First-principles data

We ran ωB97M-V//ωB97X-D3(BJ) on the gas-phase dissociative electron attachment e⁻ + MgH(OEt) → MgH + OEt⁻ (remark: not checked against measurements) and found that its thermochemical threshold energy at 0 K is 2.59 eV.
When C on O's site next to C on O's site in monoclinic ZrO2 [P21/c] (charge 0, at a 4-fold site of O and a 3-fold site of O, C1 symmetry) is calculated with HSE06 at r2SCAN's lattice, the bond length C-C (at the defect) is 1.368 Å.
When the interface in the body-centred cubic Mo(110)/CsCl-type OsAl(110) stack (listed from the bottom up, matched at 4:2 surface cells, strained by up to 2.6%, close-packed rows parallel) is calculated with LAK + Landauer transport (remark: the same calculation in r2SCAN missed its lab check on sharp joins of pure metals; an idealized interface), the specific resistance is 3.10 fΩ m², the mean electron reflection probability (incident from the lower Mo) is 78.5 %, the mean electron reflection probability (incident from the upper OsAl) is 79.9 % and the Landauer conductance per area is 0.2555 ×10¹⁵ S/m².
When the aqueous conversion of [GaCl2(OH)(H2O)2] (trigonal bipyramidal, singlet) to [GaCl2(OH)(H2O)] (tetrahedral, singlet) (balanced by liquid water) is calculated with r2SCAN-D4/SMD//B3LYP-D4 with no outer waters (remark: not checked against measurements), the standard Gibbs energy change at 25 °C is -5.1 kJ/mol.
When the reaction C4H7O2* + H* → nPrCOOH at a full inhibitor layer of butanoic acid (bound by nPrCOOH + OH* → C4H7O2* + H2O; 0.7 per nm²) on amorphous SiO<sub>2</sub> with a methylated surface, used as a model of SiOCH, having 2.8 Si-CH<sub>3</sub> and 1.4 OH per square nanometer (1.45 nm² cell) is calculated with r2SCAN+rVV10 (remark: this method missed its lab check on layers' densities and losses; one patch of a glass that a learned potential made; the products lie above the transition state; the saddle may be that of another motion; the slab may have a lower form), the activation barrier is 0.63 eV.
When the etch step (*Ge)SiH2F + H(g) → *Ge• + SiH3F(g) (H• breaking the last Si-Ge back bond, from the Si side) on H-Ge(111) surface with each top Ge atom singly terminated (1.25 nm² cell) is calculated with r2SCAN+rVV10 (remark: not checked against measurements), the adsorption energy before reaction (negative if bound) is -0.06 eV, the reaction energy (from the separated reactants to the separated products) is -1.22 eV, the reaction energy (from the separated reactants to the adsorbed products, before desorption) is -1.43 eV and the desorption energy of the gaseous product is 0.21 eV.
When Hg on Ga's site in wurtzite GaN [P63mc] (net spin 1 μB at charge 0 and 0 μB at charge -1) is calculated with HISS, the mass-weighted displacement ΔQ between the charge states (0/-1) is 2.51 amu^½ Å and the largest displacement of an atom between the charge states (0/-1) is 0.15 Å.
When a Mo atom (bonded to 6 F) of intact adsorbed MoF6 on half-monolayer (2×1) phase of O in triply coordinated sites on Mo(110) (coverage 0.89 per nm²) is calculated with r2SCAN on r2SCAN+rVV10 geometries (remark: partly dissociated, with a bond stretched by over 18%; at best metastable, as a reacted form is lower; a bond of the surface opens), the Bader charge of Mo (ground state) is 2.55 e, the Bader charge of Mo (with the core hole, counting its charge) is 2.26 e, the local spin moment of Mo (ground state) is 1.49 μB, the local spin moment of Mo (with the core hole) is 2.35 μB and the adsorbate's gain of Bader electrons with the core hole (which overstates the charge transfer) is 1.15.
We ran LAK on Au3Cd [Pm-3m] (remark: not checked against measurements) and found that its Fermi surface area summed over both spins is 35.4 Å⁻², its mean Fermi velocity is 14.5 ×10⁵ m/s and its density of states at the Fermi level is 0.275 states/(eV atom).
We ran B2GP-PLYP-D3(BJ)//ωB97X-D3(BJ) on gaseous MnMe(CO)3⁺ (sextet, cation of: tricarbonyl(methyl)manganese) (remark: a ground state's spin is unsure) and found that its electronic energy of the quartet relative to the sextet is 0.40 eV.
When the gas-phase reaction SiMe3(StBu) → SiMe3 + StBu is calculated with PBE0-D3(BJ) (remark: not checked against measurements), the bond dissociation enthalpy at 298 K is 361.7 kJ/mol and the reaction entropy at 298 K and 1 bar is 182 J/(mol K).
When thermal ALD of PtSi on Si-terminated PtSi(011) (axes b < a < c) from Pt(acac)2, then SiH3N(CH3)2 (doses: 10 Pa for 2 s then 100 Pa for 10 s, with 5 s purges, acac: acetylacetonate) is calculated with a mean-field microkinetic model on rev-vdW-DF2 (worse than guessing on published processes) (remark: this model missed its lab check; the model has no sink for the precursor's carbon, so any that stays limits growth; saturation is unsure, as dense layers rebuild the surface; no growth of PtSi, with solid SiO2 favoured; that may be false, as this functional puts deposition too far uphill), the net Pt growth per cycle (100 °C) is 0.00 atoms/nm², the net Si growth per cycle (100 °C) is 0.00 atoms/nm², the net Pt growth per cycle (200 °C) is 0.00 atoms/nm², the net Si growth per cycle (200 °C) is 0.00 atoms/nm², the net Pt growth per cycle (300 °C) is 0.00 atoms/nm² and the net Si growth per cycle (300 °C) is 0.00 atoms/nm².
When the reaction O-[C5H13O2Si]* + Hf(OtBu)4 → O-Hf(OtBu)3* + [C5H13O2Si]OtBu* (Hf(OtBu)4 = tetrakis(tert-butoxo)hafnium) at a full inhibitor layer of trimethoxy(propyl)silane (bound by Si(nPr)(OMe)3 + H* → SiC5H13O2* + CH4O; 2.5 per nm²) on amorphous HfO<sub>2</sub> with 6.7 OH/nm² (1.19 nm² cell, gas at 10 Pa) is calculated with transition-state theory on optB88-vdW//r2SCAN+rVV10 (remark: not checked against measurements; a higher saddle may lie on the way; an unconfirmed saddle; crowded by its periodic images; one patch of a glass that a learned potential made; other bonds change too; the product can fall back, so it assumes a further step that takes 1 s; with estimated vibrations), the log10 of the net rate per site in s⁻¹, ignoring competing reactions (150 °C) is -32.1, the log10 of the net rate per site in s⁻¹, ignoring competing reactions (250 °C) is -30.0 and the log10 of the net rate per site in s⁻¹, ignoring competing reactions (350 °C) is -28.6.
When the gas-phase dissociative electron attachment e⁻ + RuCl(OH) → RuCl⁻ + OH is calculated with CCSD(T)//ωB97X-D3(BJ) (remark: not checked against measurements), the thermochemical threshold energy at 0 K is 2.36 eV.
We ran optB88-vdW//rev-vdW-DF2 on CH<sub>3</sub>Cl* → CH<sub>3</sub>* + Cl* on the N-terminated ε-TaN(10-11) surface (remark: the same calculation in rev-vdW-DF2 missed its lab check) and found that its activation barrier from the adsorbed reactant is 0.19 eV and its energy of the transition state relative to the gas-phase reactant is -1.00 eV.
When the abstraction Zn(C<sub>2</sub>H<sub>5</sub>)<sub>2</sub>(g) + Cl(g) → Zn(C<sub>2</sub>H<sub>4</sub>)(C<sub>2</sub>H<sub>5</sub>)(g) + HCl(g) is calculated with ωB97X-D3(BJ), the reaction entropy at 298 K and 1 bar is 24.3 J/(mol K) and the zero-point contribution to the reaction enthalpy is -19.6 kJ/mol.
We ran r2SCAN-D4/SMD//B3LYP-D4 with no outer waters on the aqueous half-reaction [Sn(HPO4)(OH)4(H2O)]²⁻ + 2 H⁺ + 2 e⁻ ⇌ [Sn(HPO4)(OH)2]²⁻ + 3 H2O (ligand, in any protonation state: phosphate) (remark: the same calculation in ωB97M-V/SMD missed its lab check; the method's mean absolute error on like measurements is 0.26 V) and found that its standard reduction potential vs SHE is 0.06 V.
We ran RPA on r2SCAN's orbitals on an extra Li atom in phosphosilicate glass with one P to eight Si (charge +1, mean over cells) (remark: not checked against measurements; the glass is a bond-switching model; from 1 of 3 cells) and found that its change from r2SCAN in the barrier to migrate 10 Å from its lowest site is 0.02 eV.
We ran PBE0-D3(BJ)//ωB97X-D3(BJ) on F-atom loss on electron ionization of gaseous WOF (products: WO⁺ + F + 2 e⁻) (remark: not checked against measurements) and found that its thermochemical threshold energy at 0 K is 13.72 eV.
When an O atom (bonded to 2 In and 1 Ga; 2.60 Å from the defect) at interstitial H (charge +1; as a hydroxyl; nearest metals Zn at 2.4 Å, In at 2.4 Å, In at 2.7 Å, In at 2.8 Å and In at 3.0 Å) in amorphous indium gallium zinc oxide with an atomic ratio of In:Ga:Zn = 4:2:3 is calculated with LAK on r2SCAN geometries (remark: such values missed their lab check; a learned potential made the glass), the quadrupole coupling C_Q of ¹⁷O is 3.70 MHz.
When Al-substituted 4H-SiC (P63mc, 2.08% of Si atoms replaced, dopant density 1.0×10²¹ cm⁻³) (periodic array of neutral dopants, site beside 4 C (hexagonal), at the undoped r2SCAN lattice, site symmetry 3m, no spin-orbit coupling) is calculated with TASK on r2SCAN geometries (remark: the same calculation in HSE06 missed its lab check; another form is close in energy, and other methods may prefer it), the computed change in the band gap (undoped host with as many holes in jellium) is 0.027 eV, the optical effective mass (undoped host with as many holes in jellium) is 1.02 m_e and the unscreened plasma energy (undoped host with as many holes in jellium) is 1.16 eV.
We ran r2SCAN+rVV10 on a shorted metal-ferroelectric-metal structure of Pca2_1 Hf<sub>0.5</sub>Zr<sub>0.5</sub>O<sub>2</sub>(001) with O-terminated RuO<sub>2</sub>(100) as top and bottom electrodes (8 cation planes thick, ordered alloy, rutile RuO2 strained to fit the film, abrupt single-domain model, polarization counted from cubic fluorite, polarized from bottom to top, with one O moved from the film's outermost layer into the electrode at the bottom interface, one per 79 Å², neutral cell, planes counted from the interface that the polarization points away from) (remark: not checked against measurements; the film became distorted at an interface) and found that its out-of-plane polar cation-anion offset in cation plane 2 is 0.21 Å, its out-of-plane polar cation-anion offset in cation plane 3 is 0.23 Å, its out-of-plane polar cation-anion offset in cation plane 4 is 0.23 Å, its out-of-plane polar cation-anion offset in cation plane 5 is 0.23 Å, its out-of-plane polar cation-anion offset in cation plane 6 is 0.23 Å and its out-of-plane polar cation-anion offset in cation plane 7 is 0.22 Å.
We ran r2SCAN+rVV10 on a top Al atom (originally bonded to 3 F and 3 O) carrying 1 NH3 on fluorinated alpha-Al<sub>2</sub>O<sub>3</sub>(0001), 10.2 F/nm² (in a rebuilt form of the surface, 1.37 nm² cell) (remark: a state may be metastable; the starting site has a lower form; the surface has many rebuilt forms, and lower ones may exist) and found that its Bader charge of the Al atom is 2.60 e, its total Bader charge of the ligands is 0.06 e, its outward displacement of the Al atom is -0.05 Å, its length of the Al atom's shortest bond to the surface is 1.79 Å and its number of the Al atom's remaining bonds to the surface is 5.
We ran harmonic transition-state theory on rev-vdW-DF2 on the loss of one F atom from adsorbed AlHF<sub>2</sub> to the Al/Rh-terminated RhAl(110) surface, leaving AlHF* and F* (remark: this method missed its lab check on barriers) and found that its log10 of the forward rate constant in s⁻¹ (200 °C) is 2.4, its log10 of the forward rate constant in s⁻¹ (300 °C) is 4.3, its log10 of the forward rate constant in s⁻¹ (400 °C) is 5.7 and its log10 of the reaction probability per collision from the gas (300 °C) is 0.0.
We ran r2SCAN+rVV10 on regular Si-O bond near the a-HfO<sub>2</sub>/a-SiO<sub>2</sub> interface (1.3 Å into the amorphous SiO2 from interface 1, total charge 0, reaction: Si-O + HF → Si-F + H-O) (remark: one path at one site in one model; an end point may not be fully relaxed; the path dips below its start; not checked against measurements) and found that its reaction energy (final less initial state) is 1.17 eV.
We ran PBEsol on H<sub>i</sub> in cubic BN [F-43m, No. 216] (in the lowest form on its migration path) (remark: not checked against measurements) and found that its relaxation volume (charge -1, Fermi level at the valence band top) is 4.3 Å³ and its relaxation volume (charge -1, Fermi level at the conduction band bottom) is 3.8 Å³.
When Si(CH3)3(N(C(CH3)(NCH(CH3)2))(CH(CH3)2)) adsorbed on Cu(111) is calculated with rev-vdW-DF2 (remark: this method missed its lab check), the adsorption energy (negative if bound) is -0.84 eV and the formation energy (against CH4(g), NH3(g), SiH4(g) and H2(g)) is 6.41 eV.
We ran harmonic transition-state theory on rev-vdW-DF2 on the reaction Mo(N(CH3)2)(NH2)* → Mo(HN(CH3)2)(NH)* on Mo/N-terminated β-Mo2N(001) (remark: this method missed its lab check on barriers) and found that its log10 of the forward rate constant in s⁻¹ (200 °C) is -6.3, its log10 of the forward rate constant in s⁻¹ (300 °C) is -2.7, its log10 of the forward rate constant in s⁻¹ (400 °C) is -0.2 and its log10 of the backward rate constant in s⁻¹ (300 °C) is 4.2.
When the reaction Ru(EtCp)2 → C14H17Ru* + H* (by C-H scission; Ru(EtCp)2 = bis(ethylcyclopentadienyl)ruthenium) at a full inhibitor layer of 3-hexyne (bound by hexyne → C6H9* + ½ H2; 3.4 per nm²) on bare W(110) surface (1.48 nm² cell) is calculated with optB88-vdW//r2SCAN+rVV10 (remark: not checked against measurements; an unconfirmed saddle), the transition-state energy (relative to the separated reactants) is 1.28 eV, the activation barrier (from the adsorbed state) is 2.24 eV and the shift of the transition-state energy by the inhibitor (inhibited less uninhibited surface, each at its best site) is 4.40 eV.
We ran ωB97M-V//r2SCAN+rVV10 on the reaction Al* + 3 F* + 2 HI(g) → Al vacancy + AlFI2(g) + 2 HF(g) at a top Al atom (originally bonded to 5 F) on five-coordinate site of α-AlF<sub>3</sub>(01-12) (1.92 nm² cell) (remark: r2SCAN+rVV10 missed its lab check on which materials etch) and found that its overall reaction energy per atom removed is 6.11 eV.
We ran HSE06 on r2SCAN+rVV10 geometries on monoclinic P21/c Hf<sub>0.5</sub>Zr<sub>0.5</sub>O<sub>2</sub> doped with 12.5% Ti on the cation sites (stress-free, one quasi-random Hf14Zr14Ti4O64 cell) (remark: not checked against measurements) and found that its highest filled level relative to the polar Pca21 phase's (aligned at the anions) is 0.03 eV and its lowest empty level relative to the polar Pca21 phase's (aligned at the anions) is 0.03 eV.
When an O atom (bonded to 2 In and 1 Ga; 2.50 Å from the defect) at an O vacancy holding one H (charge -1; as H on metal; the missing O was bonded to 3 In and 1 Ga; nearest metals In at 1.6 Å, In at 1.7 Å, In at 2.5 Å, In at 3.3 Å and In at 3.4 Å) in amorphous indium gallium zinc oxide with an atomic ratio of In:Ga:Zn = 4:1:1 is calculated with LAK on r2SCAN geometries (remark: such values missed their lab check; a learned potential made the glass; it may ionize in a larger cell; metals trap two of the electrons, and in HSE06 such forms are almost never as stable as charge +1), the quadrupole coupling C_Q of ¹⁷O is 5.65 MHz.